Computed values

## Cu5Pd5Y2 in Pmmm, #47, cadmium at the palladium position (next to 4 Cu, 5 Pd and 3 Y), sublattice concentration 1/10
r²SCAN results
lattice constant a: 4.327 Å
lattice constant b: 5.027 Å
lattice constant c: 8.991 Å
mean distance from the doped site to its 12 nearest neighbours: 2.834 Å
change in volume per atom: 1.582 %

## CuAu-ordered CuInS2 in P-4m2, Ni substituting for In, 1 in 8
r²SCAN results
lattice constant a: 3.898 Å
lattice constant c: 5.444 Å
mean distance from the doped site to its 4 nearest neighbours: 2.262 Å
change in volume per atom: -2.535 %

## rhombohedral barium bismuthate, germanium at the bismuth position (site 2 of 2), sublattice concentration 1/6
r²SCAN results
lattice constant a: 6.069 Å
lattice constant c: 14.83 Å
mean distance from the doped site to its 6 nearest neighbours: 1.943 Å
change in volume per atom: -4.891 %

## FrGaP in Immm, Si substituting for P, 16.7% Si
r²SCAN results
lattice constant a: 3.930 Å
lattice constant b: 9.635 Å
lattice constant c: 11.08 Å
mean distance from the doped site to its 2 nearest neighbours: 2.330 Å
change in volume per atom: 1.313 %

## SnRe3S4Te4 in R3m, #160, arsenic at the sulfur position (next to 3 Re), sublattice concentration 1/16
r²SCAN results
lattice constant a: 7.085 Å
lattice constant c: 20.74 Å
mean distance from the doped site to its 3 nearest neighbours: 2.487 Å
change in volume per atom: 0.175 %

## FeNb2Ta3 in Cmmm, #65
r²SCAN results
lattice constant a: 4.548 Å
lattice constant b: 13.68 Å
lattice constant c: 3.256 Å
density: 12.86 g/cm³
mean distance to the nearest neighbour: 2.753 Å
shortest distance between two atoms: 2.707 Å

## antifluorite Li2S in Fm-3m
r²SCAN results
lattice constant a: 5.683 Å
measured: a = 5.708 Å (antifluorite)

## Gd3InO6 in R-3
GGA-PBEsol results
lattice constant a: 9.613 Å
lattice constant c: 11.11 Å